Relaxed structures from a DFT study of Si on B's site next to a vacancy of N in BN (P63/mmc); at the measured lattice

They can include metastable forms, forms that only their symmetry keeps from distorting, and reference structures, such as a clean host or a free molecule. Many lattices were held, and may come from another functional. Learned potentials proposed many of the starting structures, and made any amorphous part.

A supercell with the defect (83 B, 83 N and 1 Si atoms, charge +2), relaxed in r2SCAN:
167
Lattice="-8.764 6.5056 -6.661 -8.764 6.5056 6.661 8.764 6.5056 -6.661" pbc="T T T"
N 0.044 11.6 -11.631
B -1.204 12.322 -11.635
N -1.204 13.77 -11.645
B -1.279 9.382 -8.353
N -2.529 14.442 -8.352
B -5.034 15.887 -8.355
N -6.287 16.61 -8.359
B -6.28 9.382 -8.329
B -3.78 9.383 -8.349
B 1.22 9.38 -8.344
B 3.72 9.377 -8.304
N -5.033 10.107 -8.338
N -2.529 10.106 -8.347
N -0.025 10.106 -8.344
N 2.478 10.107 -8.314
B -0.029 11.55 -8.338
B -5.032 11.551 -8.33
B -2.53 11.551 -8.338
N -6.289 12.274 -8.318
N -3.782 12.274 -8.337
N -1.277 12.274 -8.338
B -6.285 13.719 -8.319
B -3.781 13.719 -8.341
B -1.277 13.719 -8.341
N -5.036 14.442 -8.346
N -9.931 11.536 -5.234
N 3.811 9.464 -5.093
B -9.914 10.118 -5.087
B 2.536 10.158 -5.075
B -8.703 12.319 -5.093
N -8.736 13.763 -5.081
B -9.973 14.509 -5.094
N -6.214 5.092 -4.966
N -3.711 5.099 -4.954
N -1.209 5.104 -4.962
N 1.293 5.109 -4.974
N 3.792 5.115 -4.974
N 6.302 5.107 -4.976
B -7.462 5.811 -4.967
B -4.963 5.819 -4.963
B -2.461 5.826 -4.968
B 0.04 5.83 -4.975
B 2.541 5.833 -4.982
B 5.05 5.822 -4.981
N -7.459 7.255 -4.962
N -4.959 7.264 -4.959
N -2.456 7.271 -4.963
N 0.047 7.276 -4.981
N 2.55 7.283 -5.003
N 5.053 7.275 -5.01
B -8.702 7.967 -4.969
B -6.207 7.984 -4.964
B -3.709 7.992 -4.968
B -1.207 7.996 -4.981
B 1.293 7.996 -5.005
B 3.802 7.981 -5.031
B 6.311 7.963 -5.02
N -8.695 9.409 -4.982
N -6.205 9.43 -4.97
N -3.706 9.437 -4.973
N -1.203 9.442 -4.989
N 1.303 9.447 -5.027
B -7.447 10.15 -4.984
B -4.955 10.159 -4.975
B -2.458 10.163 -4.985
B 0.04 10.166 -5.011
N -7.464 11.597 -5.001
N -4.961 11.603 -4.979
N -2.457 11.607 -4.988
N 0.049 11.611 -5.013
B -6.21 12.326 -4.988
B -3.711 12.329 -4.984
B -1.213 12.334 -4.997
N -6.222 13.769 -4.996
N -3.715 13.773 -4.982
N -1.211 13.777 -4.989
B -7.472 14.491 -5.016
B -4.967 14.494 -4.985
B -2.467 14.499 -4.982
N -9.979 15.944 -5
N -7.473 15.935 -4.991
N -4.966 15.939 -4.975
B -8.719 16.663 -4.982
B -6.217 16.658 -4.978
N -7.536 5.769 -1.663
B -7.539 7.215 -1.663
N -8.786 7.937 -1.678
B -11.292 9.381 -1.701
B -8.787 9.383 -1.688
B -6.285 9.389 -1.663
B 1.226 9.384 -1.666
N -12.546 10.104 -1.718
N -10.04 10.105 -1.709
N -7.534 10.106 -1.683
N -5.031 10.108 -1.661
N -0.028 10.106 -1.667
B -15.049 11.551 -1.699
B -12.544 11.55 -1.716
B -10.04 11.551 -1.714
B -7.537 11.553 -1.693
B -5.033 11.557 -1.676
B -2.528 11.559 -1.664
B -0.024 11.554 -1.678
N -13.797 12.274 -1.721
N -11.293 12.273 -1.73
N -8.788 12.274 -1.709
N -6.284 12.276 -1.686
N -3.78 12.28 -1.669
N -1.276 12.279 -1.671
B -13.795 13.72 -1.701
B -11.292 13.72 -1.714
B -8.791 13.719 -1.704
B -6.288 13.719 -1.688
B -3.782 13.722 -1.665
B -1.273 13.722 -1.661
N -15.048 14.444 -1.689
N -12.545 14.443 -1.71
N -10.041 14.442 -1.709
N -7.537 14.443 -1.692
N -5.033 14.446 -1.669
B -2.527 2.871 -1.578
B -0.015 2.874 -1.626
N 1.227 3.602 -1.639
B -6.298 5.041 -1.64
B 1.233 5.042 -1.621
B -5.04 7.223 -1.578
B -0.021 7.218 -1.563
N -6.281 7.938 -1.639
N 1.221 7.936 -1.64
B -3.781 9.397 -1.627
B -1.278 9.393 -1.626
N -2.529 10.109 -1.64
N -2.528 14.45 -1.639
N -3.782 3.605 -1.549
N -1.278 3.605 -1.537
N -5.032 5.769 -1.548
N -0.034 5.768 -1.535
N -3.779 7.938 -1.539
N -1.284 7.934 -1.537
B -3.824 5.024 -1.441
B -1.24 5.023 -1.4
B -2.532 7.262 -1.402
N -2.546 5.762 -1.039
Si -2.635 5.715 0.933
N -2.503 7.333 1.423
B -3.697 3.556 1.505
B -5.056 5.892 1.505
N -2.445 2.937 1.573
N -6.196 5.102 1.565
B -7.486 5.839 1.623
N -7.471 7.274 1.643
N -4.957 7.282 1.571
B -6.245 8.016 1.636
B -3.722 8.059 1.57
B -8.735 8.002 1.667
N -11.227 9.438 1.692
N -8.725 9.443 1.683
N -6.223 9.446 1.672
N -3.727 9.47 1.675
B -12.479 10.159 1.691
B -9.979 10.165 1.689
B -7.481 10.171 1.682
B -4.98 10.184 1.686
B -2.46 10.174 1.677
N -7.537 5.77 4.968
B -7.534 7.214 4.98
N -8.788 7.941 4.997
